{"formula": "Au₂Al", "sg": "Fm3̄m", "case": "(110) slab, film thickness 4.2 Å", "xc": "HSE03", "work function [eV]": 4.70}
{"formula": "Pt₂B", "sg": "Fddd", "case": "neutral Hᵢ defect, 24-atom simulation cell", "xc": "LDA", "density of states within about 0.4 eV of the Fermi energy [states/eV per atom]": 0.272}